DFT results

Calculations on the complex formed by Cl incorporated on the O sublattice and the H interstitial in α-Al2O3 (charge +2, atom: Cl with 3 Al at 2.13 to 2.23 Å and 6 O at 2.64 to 2.71 Å, part of the defect) with HSE06 ΔSCF on r²SCAN geometries (remark: such values missed their lab check, which had only other elements) yield a Cl 2p core-level shift with respect to Cl_O in the +1 charge state of -0.56 eV.